1. NbVO$_5$ (space group Cm): DFT (PBEsol) lattice constant a 12.30 Å, lattice constant b 3.701 Å, lattice constant c 3.980 Å, density 4.104 g/cm³, mean distance to the nearest neighbour 1.770 Å, β of the conventional cell 90.82 °
2. Ta$_2$NbWMo$_2$ (space group Cmm2), -0.5% biaxial strain parallel to (100): r2SCAN meta-GGA lattice constant a 3.235 Å, lattice constant b 4.599 Å, lattice constant c 13.40 Å, density 13.83 g/cm³, mean distance to the nearest neighbour 2.753 Å, shortest distance from Nb to its first shell of neighbours 2.760 Å
3. Ti$_4$VCrC$_4$ (space group C2/m): DFT-LDA lattice constant a 14.09 Å, lattice constant b 2.966 Å, lattice constant c 5.126 Å, density 5.352 g/cm³, mean distance to the nearest neighbour 2.039 Å, β of the conventional cell 97.34 °
4. Zr$_2$CN (space group P4mm): DFT (PBE) lattice constant a 3.290 Å, lattice constant c 13.96 Å, density 6.875 g/cm³, mean distance to the nearest neighbour 2.306 Å
5. cubic SrRuO3 (space group Pm-3m): DFT (PBEsol) lattice constant a 3.912 Å, density 6.564 g/cm³, mean distance to the nearest neighbour 2.118 Å; vs experimental value: SrRuO3 (orthorhombic, Pnma): density = 6.484 g/cm³
6. ordered Hf$_{0.25}$Ti$_{0.75}$O$_2$ (space group Pm), +1% biaxial strain parallel to (001): DFT (PBEsol) lattice constant a 6.094 Å, lattice constant b 3.827 Å, lattice constant c 9.025 Å, density 3.551 g/cm³, mean distance to the nearest neighbour 1.859 Å, shortest distance from Hf to its first shell of neighbours 1.924 Å
7. WMo$_3$SeTe$_7$ (space group Pm), under uniaxial strain of +1% in the [100] direction: PBE+D3(BJ) lattice constant a 6.300 Å, lattice constant b 3.437 Å, lattice constant c 13.26 Å, density 8.359 g/cm³, mean distance to the nearest neighbour 2.708 Å, shortest distance from Se to its first shell of neighbours 2.631 Å
8. tetragonal BaO2 (space group I4/mmm), +2% biaxial strain in the (110) plane: DFT (PBE) lattice constant a 3.850 Å, lattice constant c 7.062 Å, density 5.375 g/cm³, mean distance to the nearest neighbour 1.929 Å, shortest distance from Ba to its first shell of neighbours 2.779 Å, longest distance from Ba to its first shell of neighbours 2.866 Å; vs experimental value: unstrained BaO2 (I4/mmm): a = 3.807, c = 6.83 Å; unstrained BaO2 (tetragonal, I4/mmm): density = 5.43 g/cm³